DFT results

Formula	Case	Method	Average length of bonds to Zr [Å]
polar orthorhombic ZrO2 (space group Pca2₁)	(101) film at +1% biaxial strain	r2SCAN+rVV10	2.152